{"formula": "GaP", "case": "Si_Ga–O_P pair, charge +1, spin 1/2, about Cs symmetry, nucleus: Ga with 4 P at 2.36 to 2.37 Å, 3.78 Å from the atom with the most spin, mean of 2 alike", "xc": "HSE", "remark": "this charge is never the stable one; the isotropic part lacks core polarization", "gallium-69 contact hyperfine constant [MHz]": 72.9, "Ga-69 dipolar hyperfine constant A_dip (A∥ = A_iso + 2A_dip) [MHz]": 3.66}
{"formula": "HfZrO4", "sg": "Pc", "case": "Si on Hf's site next to W on Hf's site, polar orthorhombic phase, Hf and Zr in alternate (001) planes, charge -1, spin 3/2, about C1 symmetry", "xc": "PBEsol on HSE06 geometries", "spin population summed over all Hf atoms [electrons]": 0.06, "spin population summed over all O atoms [electrons]": 0.73, "spin population summed over all Si atoms [electrons]": 0.00, "spin population summed over all W atoms [electrons]": 1.98, "spin population summed over all Zr atoms [electrons]": 0.23}
{"formula": "amorphous In-Zn oxide (In:Zn = 2:1)", "case": "O atom (bonded to 2 In and 2 Zn; 4.00 Å from the defect) at interstitial H (charge -1; as a hydroxyl; nearest metals In at 2.6 Å, In at 2.8 Å, In at 2.8 Å, In at 2.8 Å and In at 3.2 Å)", "xc": "r²SCAN", "remark": "such values missed their lab check; a learned potential made the glass; it may ionize in a larger cell; metals trap two of the electrons, and in HSE06 such forms are almost never as stable as charge +1; includes a lasting rearrangement of the glass", "¹⁷O C_Q [MHz]": 4.93, "quadrupolar asymmetry": 0.48}
{"formula": "the reaction RhCl(PF3)2* → RhCl(PF3)* + PF3* on Rh(111) precovered with 11.4 Al per nm²", "case": "1.57 nm² cell", "xc": "optB88-vdW//rev-vdW-DF2", "remark": "the same calculation in rev-vdW-DF2 missed its lab check on clean surfaces' barriers; the surface itself rearranges; counts from the reactant's rearranged layer; the top may be too high, as its layer is in a higher form than the reactant's; the search may have missed a lower arrangement of the layer", "apparent activation energy relative to the gas-phase reactant [eV]": -3.49}